Calculated properties

| Crystal | Space group | Method | Surface energy per unit area [J/m2] |
|---|---|---|---|
| OsSi7 (02-21) surface | R-3, no. 148 | DFT-r2SCAN | 1.19 |
| Yb2HfO4 (130) surface | Pbam, no. 55 | DFT-r2SCAN | 1.23 |